First-principles data

With r²SCAN+rVV10, we obtain for a neutral missing S atom in InGeS3 (P-31m) (S-rich) a unrelaxed formation energy of 2.52 eV and a change of net moment of 0.0 μB. With r²SCAN, we obtain for a neutral N vacancy in Sr3MnN3 (P63/m) (N-rich) a unrelaxed formation energy of 2.94 eV and a change of net moment of 1 μB.